Simulation summary

| Crystal | Space group | System | Functional | Remark | Result | lab value |
|---|---|---|---|---|---|---|
| HfNbC2 | P4/mmm | 1 + 1 superlattice | PBEsol | doubtful | density of states N(E) averaged over approximately EF ± 0.4 eV 0.292 states/eV per atom | - |
| B20 osmium monosilicide | - | - | GW (G0W0 from PBE) | - | computed band-gap energy 0.8 eV | band gap = 0.34 eV (cubic) |